Ti substituting for Si at the coincidence interface of C54 TiSi2(001) with Si-terminated 3C-SiC(111), antisite coverage of one per 0.59 nm², surface unit cells matched 3:7, relative rotation 10.7°, 1.6% and 1% strain on SiC, a < b < c setting | GGA-PBEsol (remark: not checked against measurements; an idealized interface, with no sites tried inside the SiC) | segregation energy from a substitutional site in bulk TiSi2 (negative if bound) (most stable site): -2.06 eV
Mg on the Ti site at the (011) twin boundary in C54 TiSi$_2$, Γ = 1/1.13 atoms/nm², orthorhombic axes labelled so that a < b < c | GGA-PBEsol (remark: not checked against measurements) | segregation energy from a substitutional site in bulk TiSi2 (negative if bound) (most stable site): -0.68 eV
As substituting for Si at the coincidence interface of C54 TiSi2(001) with bcc Ta(110), one solute per 1.18 nm² of interface, 6:15 commensurate surface cells, twist angle 10.7°, in-plane strains of 1.6% and 0.2% in Ta, axes chosen so that a < b < c | GGA-PBEsol (remark: not checked against measurements; an idealized interface, with no sites tried inside the Ta) | segregation energy from a substitutional site in bulk TiSi2 (negative if bound) (most stable site): -0.23 eV
Mn substituting for Ti at the coherent interface of C54 TiSi2(001) with O-terminated α-quartz SiO2(0001), substituting on the most open Ti site, one solute atom per 0.59 nm², matched at 1:1 surface cells, rotated by 0.1°, SiO2 strained by -2.9% and -3.4%, with a the shortest axis and c the longest | r²SCAN (remark: not checked against measurements; an idealized interface, with no sites tried inside the SiO2) | segregation energy from a substitutional site in bulk TiSi2 (negative if bound): -0.40 eV
Al substituting for Ti at the coincidence interface of C54 TiSi2(001) with two sheets of graphene, substituting on the most open Ti site, one solute atom per 0.59 nm², matched at 1:4 surface cells, rotated by 0.1°, graphene strained by -2.8% and -3.4%, with a the shortest axis and c the longest | r2SCAN+rVV10 (remark: not checked against measurements; an idealized interface, with no sites tried inside the graphene) | segregation energy from a substitutional site in bulk TiSi2 (negative if bound): -1.48 eV
S substituting for Ti at the coincidence interface of C54 TiSi2(001) with Ti-terminated TiN(111), substituting for Ti 0.5 Å from the interface plane, one solute atom per 1.38 nm², matched at 7:19 surface cells, rotated by 4.2°, TiN strained by -3.1% and -3.6%, with a the shortest axis and c the longest | r²SCAN (remark: not checked against measurements; an idealized interface, with no sites tried inside the TiN; may not be fully relaxed; the host has moments that may be an artifact; the interface was relaxed in a higher electronic state; the solute relaxes over 1 Å off that site) | segregation energy from a substitutional site in bulk TiSi2 (negative if bound): -2.42 eV
Cl substituting for Ti at the coincidence interface of C54 TiSi2(001) with Ru(0001), substituting on the most open Ti site, one solute atom per 0.79 nm², matched at 1:3 surface cells, rotated by 29.9°, Ru strained by 2% and 1.4%, with a the shortest axis and c the longest | r²SCAN (remark: not checked against measurements; an idealized interface, with no sites tried inside the Ru) | segregation energy from a substitutional site in bulk TiSi2 (negative if bound): -0.68 eV
Ti substituting for Si at the metastable form of the coincidence interface of C54 TiSi2(001) with N-terminated wurtzite AlN(000-1), substituting for Si 1.0 Å from the interface plane, one antisite atom per 0.79 nm², matched at 4:9 surface cells, rotated by 0.1°, AlN strained by 2.5% and 1.9%, with a the shortest axis and c the longest | r²SCAN (remark: not checked against measurements; an idealized interface, with no sites tried inside the AlN; the clean interface may be only metastable) | segregation energy from a substitutional site in bulk TiSi2 (negative if bound): -1.70 eV